We ran WC on SrNiF₄ [#63] (using the SrHgF₄ cell parameters) and found that its theoretical band gap is 0.6 eV.
When CH₃N₃O₂Se [#2] (at 4 GPa) is calculated with PET-OMat-S+D3(BJ) (machine-learned potential), the cell volume per atom is 10 Å³/atom.
We ran DFT-PBEsol on Pd₂GeSi [#4] (remark: doubtful: it relaxed to a cell whose proportions differ from the given one's by over 8%) and found that its theoretical band gap is 0.0 eV.
When MnCo [#62] is calculated with HISS, the theoretical band gap is 0.0 eV.